We ran PET-OMat-S (machine-learned potential) on CdHg4SSe4 [I-4m2] and found that its E_f is -0.26 eV/atom.

We ran SG4 on Bi5As3Te6 [Pm] and found that its E_f is -0.05 eV/atom.

When Ir₄P₃N₅ [P1] is calculated with AM05 (remark: doubtful: it includes the strain energy of another functional's geometry), the E_f is -0.02 eV/atom.

When ZnSr₂O₃ [C2/c] is calculated with DFT-PBEsol, the E_f is -2.37 eV/atom.

When Ir₄InY₃O₁₄ [R3̄m] is calculated with DFT-PBEsol, the E_f is -1.92 eV/atom.

We ran hybrid DFT (HSE06) on Zn₄Pd₄Ba₃ [I4̄3m] (remark: doubtful: it includes the strain energy of another functional's geometry) and found that its E_f is -0.57 eV/atom.

When Cd8O2SeS5 [Pm] is calculated with DFT-PBEsol, the E_f is -0.70 eV/atom.

We ran DFT-PBEsol on Bi₅Ba₂As [Cm] and found that its E_f is -0.49 eV/atom.

When NiAuSb [F4̄3m] is calculated with MS-B86bl (remark: doubtful: it includes the strain energy of another functional's geometry), the E_f is -0.14 eV/atom.

When NbHfN₂ [Pbcm] is calculated with hybrid DFT (HSE06) (remark: doubtful: it includes the strain energy of another functional's geometry), the E_f is -1.48 eV/atom.

When Mg₂Sr₃ [P4/mmm] is calculated with BLYP (remark: doubtful: it includes the strain energy of another functional's geometry), the E_f is -0.07 eV/atom.

When Ni₅Ir₂Mn₂ [C2/m] is calculated with LAK (remark: doubtful: it includes the strain energy of another functional's geometry), the E_f is -0.13 eV/atom.

When AgScSe₂ [P2₁2₁2₁] is calculated with r2SCAN+D3(BJ) (remark: doubtful: it includes the strain energy of another functional's geometry), the E_f is -1.28 eV/atom.

We ran DFT (r2SCAN) on Au₄Rb₃CsO₄ [Imm2] and found that its E_f is -0.94 eV/atom.

We ran vdW-DF-cx on Nb₃TiSi₂ [Fmm2] (remark: doubtful: it includes the strain energy of another functional's geometry) and found that its E_f is -0.64 eV/atom.

We ran AM05 on WCs₂OBrCl₄ [I4mm] (remark: doubtful: it includes the strain energy of another functional's geometry) and found that its E_f is -1.79 eV/atom.

When Pd3PtSi4 [Pm] is calculated with DFT (r2SCAN), the E_f is -0.56 eV/atom.

We ran r2SCAN+SOC on GaAu₅Ba₂ [I4mm] (remark: doubtful: it includes the strain energy of another functional's geometry) and found that its E_f is -0.61 eV/atom.

We ran MACE-MPA-0+D3(BJ) (machine-learned potential) on MgLiKO₂ [C2/m] and found that its E_f is -2.16 eV/atom.

When Pb₃SnIr₄ [Imm2] is calculated with DFT (r2SCAN), the E_f is 0.07 eV/atom.

When CuCo₃Y₈S₄ [Cm] is calculated with MACE-MPA-0 (machine-learned potential), the E_f is -1.12 eV/atom.

When Ga₆AuLa [P4/mmm] is calculated with DFT (r2SCAN), the E_f is -0.48 eV/atom.

When Pb10Mg2Te5Se6S [I4mm] is calculated with hybrid DFT (HSE06), the E_f is -0.59 eV/atom.

When In₅AlMn₂Ba₂ [I4/mmm] is calculated with hybrid DFT (HSE06) (remark: not the ground state; doubtful), the E_f is -0.06 eV/atom.

We ran DFT (LDA) on a sheet of SnTi₂ZrSe₈ [P2/m] (1-layer) (remark: doubtful: it includes the strain energy of another functional's geometry) and found that its E_f is -0.90 eV/atom.

When Ca3HfSn2N6 [C2/m] is calculated with MS0, the E_f is -0.84 eV/atom.

When Zr₄CN [I4₁md] is calculated with PET-OMat-S (machine-learned potential), the E_f is -0.97 eV/atom.

When Cs2ZnF5 [P4/mmm] is calculated with TM (remark: doubtful: it includes the strain energy of another functional's geometry), the E_f is -2.40 eV/atom.

We ran MACE-MPA-0 (machine-learned potential) on GaInBaO₄ [Imma] and found that its E_f is -2.00 eV/atom.

When MnRbO₂ [P1̄] is calculated with r2SCAN+rVV10 (remark: not the ground state), the E_f is -2.00 eV/atom.

When Hf5Si4 [P41212] is calculated with DFT (r2SCAN), the E_f is -0.84 eV/atom.

We ran DFT (LDA) on hP6-tungsten diboride (remark: doubtful: it includes the strain energy of another functional's geometry) and found that its E_f is -0.39 eV/atom.